Calculated properties

At the transition-state theory on RPBE//r²SCAN+rVV10 level, the reaction N2H4(g) + CH3* → N2H3* + CH4(g) (exchange with a surface group; the molecule's H atom bonds to the surface group's C atom, and the rest of the molecule stays on the surface) at a surface Ga atom on otherwise clean GaN(10-10) (a neighbouring N bears H, 1.32 nm² cell) (remark: not checked against measurements) shows a log10 of the rate in s⁻¹ per unoccupied site for gas-phase reactant at 1 Torr crossing the barrier at 700 °C of -1.8, a log10 of the rate in s⁻¹ per unoccupied site for gas-phase reactant at 1 Torr crossing the barrier at 900 °C of -1.1, a log10 of the rate in s⁻¹ per unoccupied site for gas-phase reactant at 1 Torr crossing the barrier at 1100 °C of -0.7, a log10 k (s⁻¹) for barrier crossing from the adsorbed state, 700 °C of 4.5, a log10 k (s⁻¹) for barrier crossing from the adsorbed state, 900 °C of 6.1 and a log10 k (s⁻¹) for barrier crossing from the adsorbed state, 1100 °C of 7.2.

According to transition-state theory on HSE06-D3(BJ)//r²SCAN+rVV10 with a ωB97M-V cluster correction, the etch step (*O)SiF3 + SF4(g) → *OSF3 + SiF4(g) (SF4 breaking the last Si-O back bond; once the site has reacted with 1 HF) on α-quartz SiO$_2$(0001) surface with 9.7 geminal OH groups per nm² (1.44 nm² surface cell) (remark: r2SCAN+rVV10 missed its lab check on barriers; the saddle may be that of another motion) has a log10 of the forward rate per vacant site (s⁻¹) from the gas at a reactant partial pressure of 1 Torr and 25 °C of -25.7, a log10 of the forward rate per vacant site (s⁻¹) from the gas at a reactant partial pressure of 1 Torr and 250 °C of -14.4, a log10 of the forward rate per vacant site (s⁻¹) from the gas at a reactant partial pressure of 1 Torr and 600 °C of -8.3, a log10 of the rate constant in per second for surmounting the barrier from an intermediate at 25 °C of -17.2, a log10 of the rate constant in per second for surmounting the barrier from an intermediate at 250 °C of -4.0 and a log10 of the rate constant in per second for surmounting the barrier from an intermediate at 600 °C of 2.9.

According to transition-state theory on HSE06-D3(BJ)//r²SCAN+rVV10 with a CCSD(T) cluster correction, the etch step (*Ge)SiH2F + HF(g) → *GeH + SiH2F2(g) (HF breaking the last Si-Ge back bond) on hydrogen-terminated germanium (111) with one Ge-H bond per top-layer atom (1.25 nm² surface cell) (remark: r2SCAN+rVV10 missed its lab check on barriers) has a log10 of the forward rate per vacant site (s⁻¹) from the gas at a reactant partial pressure of 1 Torr and 25 °C of -20.9, a log10 of the forward rate per vacant site (s⁻¹) from the gas at a reactant partial pressure of 1 Torr and 250 °C of -10.9, a log10 of the forward rate per vacant site (s⁻¹) from the gas at a reactant partial pressure of 1 Torr and 600 °C of -5.5, a log₁₀ of the surface reaction rate constant k (s⁻¹) from the adsorbed state at 25 °C of -15.3 and a log₁₀ of the surface reaction rate constant k (s⁻¹) from the adsorbed state at 250 °C of -3.8.